DFT results

According to r²SCAN+rVV10, GaSnS₃ (P-31m) has a donor level depth EC − ED (hydrogenic model) of 10.6 meV, a hydrogenic donor radius of 42.3 Å and a static relative permittivity εr screening a point charge of 16.4.
At the r²SCAN level, Brᵢ in Sc₅As₄Te (Immm) shows a relaxation volume Ω_rel of an interstitial bromine atom of 39.7 Å³ and a change in the cell's net magnetic moment due to a single bromine interstitial of 0.00 μ_B.